Calculated properties

Crystal & System & Functional & Spin density integrated over the atom's Voronoi cell [electrons] & s-projected spin magnetization within the atom's PAW sphere [electrons] & Spin-up minus spin-down p occupation in the atom's PAW sphere [electrons] & Atomic d spin population ρd (PAW sphere) [electrons] & f-orbital spin population in the atom's PAW sphere [electrons] \\
\hline
m-HfO2 & W–Y complex (W_{Hf}–Y_{Hf}), charge -1, spin 1, about C1 symmetry, nucleus: W with 7 O at 1.99 to 2.19 Å, part of the defect and with the most spin & HSE06 & 1.505 & 0.071 & 0.006 & 1.430 & 0.001 \\